Sc$_{6}$SeS$_{4}$ in C2/m by DFT (PBEsol) -> energy of formation -1.8 eV per atom
Sr4Dy2NiAl2O11 in C2/m, No. 12 by DFT (r2SCAN) -> volume 13 Å³ per atom
BeIrB$_{3}$ in Pmn2$_{1}$ by DFT (PBEsol) -> density 9.48 g/cm³, energy above competing phases 90 meV/atom
VOF (vanadium(III) oxyfluoride) in P2$_{1}$/m by r²SCAN+U+rVV10 -> shear modulus 87 GPa, Young's modulus 223 GPa
AuAgAs$_{2}$Te$_{2}$ in P$\bar{1}$ by phonons at Γ and the response to a field (r²SCAN+rVV10) -> static permittivity, as AMSET was given it 33.4, polar phonon's effective energy 13 meV
WNdN$_{3}$ in Pna2$_{1}$ by r²SCANh, of the electrons alone, at long wavelengths -> birefringence 0.324, refractive index 3.223
V$_{2}$SrO$_{5}$ in Pmmn by hybrid DFT (HSE06) (remark: without scattering by spins) -> lattice thermal conductivity along a at 300 K by the Boltzmann equation in HSE06 8.63 W/(m K), lattice thermal conductivity along b at 300 K by the Boltzmann equation in HSE06 6.46 W/(m K), lattice thermal conductivity along c at 300 K by the Boltzmann equation in HSE06 4.08 W/(m K), mean lattice thermal conductivity with one isotope of each element at 300 K by the Boltzmann equation in HSE06 6.41 W/(m K), lattice thermal conductivity in its best direction at 300 K by the Boltzmann equation in HSE06 8.63 W/(m K)
SbSe in Cmce, temperature: 600, bands: hse06, carriers: electrons, doping: 19 by phonons at Γ and the response to a field (r²SCAN+rVV10) -> static permittivity, as AMSET was given it 98.0, polar phonon's effective energy 16 meV